First-principles data

* amorphous InGaZnO4, Zn atom (bonded to 6 O; 3.46 Å from the defect) at an O vacancy (charge 0; the missing O was bonded to 2 In and 2 Ga; nearest metals In at 1.6 Å, Ga at 2.0 Å, Ga at 2.4 Å, In at 2.6 Å and Zn at 2.9 Å): r2SCAN meta-GGA (remark: such values missed their lab check; a learned potential made the glass) ⁶⁷Zn quadrupole coupling C_Q (eQV_zz/h) -12.5 MHz, quadrupolar asymmetry parameter ηQ 0.70